Calculated properties

1. cubic ScZrGa4 in #216: r2SCAN+SOC formation energy -0.6 eV atom⁻¹
2. Au2Ag2In3Sn5 in Fmm2: TM calculated energy band gap 0.0 eV
3. Sn2O in P-3m1: DFT-LDA lowest ω_opt(Γ) (< 0 if imaginary) -152.6 cm⁻¹
4. cubic MgNbIrNi in #216: GGA-PBEsol near-Fermi-level density of states (DOS, window half-width ≈ 0.2 eV) 0.811 states/eV per atom, avg. Fermi velocity vF 3.295 10⁵ m/s, Voigt–Reuss–Hill shear modulus 46.66 GPa, aggregate Young's modulus Y (VRH) 129.5 GPa, elastic constant C11 212.6 GPa, elastic constant C12 181.9 GPa
5. monoclinic Ag2ZnSiS2TeSe in #8: rev-vdW-DF2 (remark: doubtful: it includes the strain energy of another functional's geometry) formation energy -0.3 eV atom⁻¹
6. antifluorite dilithium oxide, +4.5% [001] uniaxial strain: BLYP total energy per atom referenced to zero strain 9.904 meV per atom, σ_uniaxial (tensile > 0) 8.585 GPa
7. cubic Na2LiSb in #216: optB88-vdW mean atomic volume 23 Å^3/atom
8. monoclinic RbKS5 in #8, at p = 4.5 GPa: r2SCAN meta-GGA ε(0) 6
9. hexagonal BeCd2STe2 in #186: r2SCAN meta-GGA (remark: without LO-TO splitting) highest Γ-point phonon frequency 584 cm⁻¹
10. trigonal Ga2AlPSb2 in #156, biaxially strained by -1% in the (10-10) plane: r2SCAN meta-GGA (remark: without LO-TO splitting) highest Γ-point phonon frequency 359 cm⁻¹
11. tetragonal WSi in #129, +2% [100] uniaxial strain: PET-OMAD-S (machine-learned potential) lowest ω_opt(Γ) (< 0 if imaginary) 160.4 cm⁻¹
12. tetragonal Ti3RuZn4 in #123: GGA-PBEsol mean atomic volume 15 Å^3/atom